Simulation summary

GaAl7Sb8 (P3m1), Ti substituting for Al (site 3 of 7), 1 in 21 by BEEF-vdW -> calculated E_gap (HOMO-LUMO) 0.000 eV
SbTeSe (C2/m), Ge substituting for Sb, 1 in 12 by PBEsol -> calculated E_gap (HOMO-LUMO) 0.000 eV
MgZn3S4 (I-42m), Cl substituting for S, 1 in 16 by HSE06 -> calculated E_gap (HOMO-LUMO) 0.000 eV
Cu₃PS₄ (Pmn2₁, No. 31), Bi replacing S (site 2 of 3), 1 in 16 by PBEsol -> calculated E_gap (HOMO-LUMO) 0.000 eV, calculated widest gap in the density of states around E_F 0.347 eV
Cu₃Nb₂O₈ (P1̄, No. 2), Cl replacing O (site 3 of 4), 6.25% Cl by HISS (remark: not the ground state) -> calculated E_gap (HOMO-LUMO) 0.801 eV, total magnetic moment per cell 5 μ_B, maximum spin magnetic moment on a single atom 0.796 μ_B
ordered Ga₀.₈₇₅Al₀.₁₂₅Se₀.₈₇₅S₀.₁₂₅ (P3m1, No. 156), Si replacing Ga (site 4 of 7), 1 in 21 by rVV10 -> calculated E_gap (HOMO-LUMO) 0.000 eV
ordered In₀.₇₅Ga₀.₂₅Te₀.₂₅Se₀.₇₅ (Pmn2₁, No. 31), neutral Ga antisite on the Se site (site 3 of 3), 32-atom cell by HSE06+D3(BJ) -> calculated E_gap (HOMO-LUMO) 0.000 eV, maximum spin magnetic moment on a single atom 0.196 μ_B
LiLa₂FeO₆ (R3̄, No. 148), Rh replacing Fe, 1 in 4 by r²SCANh (remark: not the ground state) -> calculated E_gap (HOMO-LUMO) 1.111 eV, total magnetic moment per cell 11 μ_B, maximum spin magnetic moment on a single atom 2.615 μ_B
Ga2AlAsSb2 (P2), Ge substituting for Sb (site 3 of 3), 1 in 8 by LDA -> calculated E_gap (HOMO-LUMO) 0.000 eV
ordered Hg₀.₅Zn₀.₅C₂N₂S₂ (P1, No. 1), neutral N vacancy, 28-atom cell by GW (G0W0@r²SCAN) -> calculated E_gap (HOMO-LUMO) 2.026 eV
PbCd₃S₃Se (Cm, No. 8), neutral Pb vacancy (next to 2 S and 2 Se), 32-atom cell by r2SCAN -> calculated E_gap (HOMO-LUMO) 0.000 eV
HgZn₂O₃ (Fdd2, No. 43) by PBEsol0 -> calculated E_gap (HOMO-LUMO) 1.440 eV